Crystal; Space group; Case; Method; Remark; Result
TaTiN2; P4/mmm; +0.8% biaxial strain in the (001) plane; LDA; -; frequency of the lowest Γ-point optical mode (negative values denote imaginary frequencies) 158.1 cm⁻¹
cubic SrTiO3; Pm-3m; -; r2SCAN+rVV10; -; frequency of the lowest Γ-point optical mode (negative values denote imaginary frequencies) -41.24 cm⁻¹
epsilon-CoSi; -; -; PBEsol; -; frequency of the lowest Γ-point optical mode (negative values denote imaginary frequencies) 207.8 cm⁻¹
LaZnPO; P4/nmm; +1% biaxial strain in the (100) plane, other dimensions held; PET-OMAD-S (machine-learned potential); -; frequency of the lowest Γ-point optical mode (negative values denote imaginary frequencies) 34.26 cm⁻¹
Ga2PAs; P3m1; at 4.5 GPa; GFN1-xTB (tight binding); -; frequency of the lowest Γ-point optical mode (negative values denote imaginary frequencies) 52.61 cm⁻¹
Mn4CoNi5; P4/mmm; -; PET-OMat-S (machine-learned potential); doubtful: it relaxed to a cell whose proportions differ from the given one's by over 8%; frequency of the lowest Γ-point optical mode (negative values denote imaginary frequencies) 68.48 cm⁻¹
ordered W0.25Mo0.75S1.25Se0.75; Pm; +4.5% shear strain between [010] and [001]; PET-OMat-S+D3(BJ) (machine-learned potential); -; frequency of the lowest Γ-point optical mode (negative values denote imaginary frequencies) 21.70 cm⁻¹
Cu2NiBi; Fm-3m; -; r2SCAN+rVV10; -; frequency of the lowest Γ-point optical mode (negative values denote imaginary frequencies) 80.09 cm⁻¹
Ga2AlN3; P3m1; -; PBE; -; "frequency of the lowest Γ-point optical mode (negative values denote imaginary frequencies) 122.5 cm⁻¹; average electronic part of the relative permittivity 5.486"
Rb5PH2; P4/mmm; -; PET-OMat-S+D3(BJ) (machine-learned potential); -; frequency of the lowest Γ-point optical mode (negative values denote imaginary frequencies) 28.82 cm⁻¹
ordered Si0.5Ge0.5; Pmma; at 6 GPa; SevenNet-l3i5 (machine-learned potential); -; frequency of the lowest Γ-point optical mode (negative values denote imaginary frequencies) 101.6 cm⁻¹
Fe9NiPtPd; Pm; -; PET-OMat-S (machine-learned potential); -; frequency of the lowest Γ-point optical mode (negative values denote imaginary frequencies) 47.52 cm⁻¹
CoPtNi6; Fm-3m; -; EAM (force field); -; frequency of the lowest Γ-point optical mode (negative values denote imaginary frequencies) 98.47 cm⁻¹
ordered MoSSe0.5Te0.5; P3m1; -1% uniaxial strain along [0001]; PET-MAD-S 1.6+D3(BJ) (machine-learned potential); -; frequency of the lowest Γ-point optical mode (negative values denote imaginary frequencies) 30.32 cm⁻¹
hexagonal CdTe; P6_3mc; -; Stillinger-Weber (force field); -; frequency of the lowest Γ-point optical mode (negative values denote imaginary frequencies) 47.63 cm⁻¹
Mn3CoNi8; P4/mmm; -; SevenNet-l3i5 (machine-learned potential); -; frequency of the lowest Γ-point optical mode (negative values denote imaginary frequencies) 100.1 cm⁻¹
Ni2AgAl; Fm-3m; -; LDA; -; frequency of the lowest Γ-point optical mode (negative values denote imaginary frequencies) 177.2 cm⁻¹
Ta2W3CN4; P-6m2; -; PET-OMat-S (machine-learned potential); -; frequency of the lowest Γ-point optical mode (negative values denote imaginary frequencies) 51.17 cm⁻¹
AlB2-type YB2; P6/mmm; -2% uniaxial strain along [11-20]; PET-MAD-S 1.6 (machine-learned potential); -; frequency of the lowest Γ-point optical mode (negative values denote imaginary frequencies) 321.7 cm⁻¹
chalcopyrite AgInSe2; I-42d; +2% biaxial strain in the (001) plane; PET-OMat-S (machine-learned potential); -; frequency of the lowest Γ-point optical mode (negative values denote imaginary frequencies) 29.69 cm⁻¹
ordered Zr0.5Ti0.5N; P-6m2; -0.75% biaxial strain in the (0001) plane; PBEsol; -; frequency of the lowest Γ-point optical mode (negative values denote imaginary frequencies) 216.4 cm⁻¹
MoAl2; I4/mmm; -; PBEsol; -; frequency of the lowest Γ-point optical mode (negative values denote imaginary frequencies) 248.2 cm⁻¹
LaAgPbSb; P4/nmm; -; PET-OMAD-S (machine-learned potential); -; frequency of the lowest Γ-point optical mode (negative values denote imaginary frequencies) 34.40 cm⁻¹
NiRu; P4/mmm; -; PBE; -; frequency of the lowest Γ-point optical mode (negative values denote imaginary frequencies) 177.2 cm⁻¹